{"formula": "monoclinic cesium zinc titanium oxide (Cs2ZnTiO4)", "sg": "P21", "xc": "a fit to the RPA's screening (on r²SCAN's bands)", "inverse screening length [Å⁻¹]": 1.31}
{"formula": "Al2S3", "sg": "Pnma", "xc": "a fit to the RPA's screening (on r²SCAN's bands)", "inverse screening length [Å⁻¹]": 1.25}
{"formula": "K6MgCl8", "sg": "I4/mmm", "xc": "a fit to the RPA's screening (on r²SCAN's bands)", "inverse screening length [Å⁻¹]": 1.26}
{"formula": "tetragonal barium scandium oxide (Ba3Sc2O6)", "sg": "I4/mmm", "xc": "a fit to the RPA's screening (on r²SCAN's bands)", "inverse screening length [Å⁻¹]": 1.37}
{"formula": "ZnSiAs2", "sg": "P-42c", "xc": "a fit to the RPA's screening (on r²SCAN's bands)", "inverse screening length [Å⁻¹]": 1.22}
{"formula": "Zr4O5N2", "sg": "I4cm", "xc": "a fit to the RPA's screening (on r²SCAN's bands)", "inverse screening length [Å⁻¹]": 1.43}
{"formula": "orthorhombic lanthanum aluminum nitride (LaAlN2)", "sg": "Pna21", "xc": "a fit to the RPA's screening (on r²SCAN's bands)", "inverse screening length [Å⁻¹]": 1.35}
{"formula": "orthorhombic Ba2SiO4", "sg": "Pnma", "xc": "a fit to the RPA's screening (on r²SCAN's bands)", "inverse screening length [Å⁻¹]": 1.39}
{"formula": "cubic barium aluminum tantalate (Ba2AlTaO6)", "sg": "Fm-3m", "xc": "a fit to the RPA's screening (on r²SCAN's bands)", "inverse screening length [Å⁻¹]": 1.46}
{"formula": "tetragonal magnesium beryllium oxide (MgBeO2)", "sg": "I-42d", "xc": "a fit to the RPA's screening (on r²SCAN's bands)", "inverse screening length [Å⁻¹]": 1.45}
{"formula": "cubic barium stannate", "sg": "Pm-3m", "xc": "a fit to the RPA's screening (on r²SCAN's bands)", "inverse screening length [Å⁻¹]": 1.43}
{"formula": "tetragonal cadmium silicon phosphide (CdSiP2)", "sg": "I-42d", "xc": "a fit to the RPA's screening (on r²SCAN's bands)", "inverse screening length [Å⁻¹]": 1.24}
{"formula": "trigonal Be8BAsSe2S6", "sg": "P3m1", "xc": "a fit to the RPA's screening (on r²SCAN's bands)", "inverse screening length [Å⁻¹]": 1.31}
{"formula": "orthorhombic thallium gallium oxide (TlGaO2)", "sg": "Ima2", "xc": "a fit to the RPA's screening (on r²SCAN's bands)", "inverse screening length [Å⁻¹]": 1.30}
{"formula": "SnGeS2", "sg": "Pmn21", "xc": "a fit to the RPA's screening (on r²SCAN's bands)", "inverse screening length [Å⁻¹]": 1.24}
{"formula": "orthorhombic strontium platinum oxide (SrPtO3)", "sg": "Cmcm", "xc": "a fit to the RPA's screening (on r²SCAN's bands)", "inverse screening length [Å⁻¹]": 1.44}
{"formula": "BaTi4O9", "sg": "Pmmn", "xc": "a fit to the RPA's screening (on r²SCAN's bands)", "inverse screening length [Å⁻¹]": 1.39}
{"formula": "trigonal cadmium tin telluride (CdSnTe2)", "sg": "P3m1", "xc": "a fit to the RPA's screening (on r²SCAN's bands)", "inverse screening length [Å⁻¹]": 1.13}
{"formula": "defect chalcopyrite mercury indium selenide", "xc": "a fit to the RPA's screening (on r²SCAN's bands)", "inverse screening length [Å⁻¹]": 1.18}
{"formula": "NaGe2Br5", "sg": "C2", "xc": "a fit to the RPA's screening (on r²SCAN's bands)", "inverse screening length [Å⁻¹]": 1.12}
{"formula": "clinopyroxene-type lithium metavanadate", "xc": "a fit to the RPA's screening (on r²SCAN's bands)", "inverse screening length [Å⁻¹]": 1.34}
{"formula": "hexagonal calcium magnesium phosphide (CaMg2P2)", "sg": "P63/mmc", "xc": "a fit to the RPA's screening (on r²SCAN's bands)", "inverse screening length [Å⁻¹]": 1.19}
{"formula": "orthorhombic gallium aluminum fluoride (GaAl2F7)", "sg": "Pmc21", "xc": "a fit to the RPA's screening (on r²SCAN's bands)", "inverse screening length [Å⁻¹]": 1.13}
{"formula": "orthorhombic bismuth gold oxide (BiAuO3)", "sg": "Pbcm", "xc": "a fit to the RPA's screening (on r²SCAN's bands)", "inverse screening length [Å⁻¹]": 1.33}
{"formula": "tetragonal Bi2OS2", "sg": "P4/nmm", "xc": "a fit to the RPA's screening (on r²SCAN's bands)", "inverse screening length [Å⁻¹]": 1.23}
{"formula": "tetragonal copper zinc aluminum selenide (CuZn2AlSe4)", "sg": "I-42m", "xc": "a fit to the RPA's screening (on r²SCAN's bands)", "inverse screening length [Å⁻¹]": 1.22}
{"formula": "Mg2Cd4Ge2Te3Se5", "sg": "P3m1", "xc": "a fit to the RPA's screening (on r²SCAN's bands)", "inverse screening length [Å⁻¹]": 1.13}
{"formula": "monoclinic NaCuSiS3", "sg": "Cc", "xc": "a fit to the RPA's screening (on r²SCAN's bands)", "inverse screening length [Å⁻¹]": 1.22}
{"formula": "monoclinic InGeSiP", "sg": "Cc", "xc": "a fit to the RPA's screening (on r²SCAN's bands)", "inverse screening length [Å⁻¹]": 1.20}
{"formula": "cubic aluminum fluoride (AlF3)", "sg": "Fd-3m", "xc": "a fit to the RPA's screening (on r²SCAN's bands)", "inverse screening length [Å⁻¹]": 1.43}
{"formula": "rhombohedral cadmium iodide (CdI)", "sg": "R-3m", "xc": "a fit to the RPA's screening (on r²SCAN's bands)", "inverse screening length [Å⁻¹]": 1.14}
{"formula": "HfSiO4", "sg": "I41/amd", "xc": "a fit to the RPA's screening (on r²SCAN's bands)", "inverse screening length [Å⁻¹]": 1.48}